Computed values

Compound, System, Method, Clamped-ion piezoelectric constant e33 [C/m²], Internal-strain part of the piezoelectric constant e33 [C/m²], Clamped-ion elastic constant C33 [GPa]
w-ZnO with 12.5% Y and 6.25% compensating vacancies on the cation sublattice, "stress-free, one quasi-random Zn39Y6O48 cell, single domain", r2SCAN+rVV10, -0.62, 2.15, 306
polar Pca2₁ Hf0.5Zr0.5O2 with cation-site Y and anion-site F fractions of 12.5% and 6.25% respectively, "stress-free, one quasi-random Hf14Zr14Y4O60F4 cell, single domain, axis 1 the long one and 3 along the polarization as counted from fluorite", r2SCAN+rVV10, 0.55, -1.91, 417
polar Pca2₁ HfO2 with cation-site Al and anion-site H fractions of 3.12% and 1.56% respectively, "stress-free, one quasi-random Hf31AlO63H cell, single domain, axis 1 the long one and 3 along the polarization as counted from fluorite", r2SCAN+rVV10, 0.60, -2.14, 451
polar Pca2₁ ZrO2 with cation-site Al and anion-site H fractions of 6.25% and 3.12% respectively, "stress-free, one quasi-random Zr30Al2O62H2 cell, single domain, axis 1 the long one and 3 along the polarization as counted from fluorite", r2SCAN+rVV10, 0.61, -2.59, 417
"La- and V-codoped o-ZrO2 (Pca2₁), La at 3.12% and V at 3.12% of the cation sublattice", "stress-free, one quasi-random Zr30LaVO64 cell, single domain, axis 1 the long one and 3 along the polarization as counted from fluorite", r2SCAN+rVV10, 0.64, -2.60, 421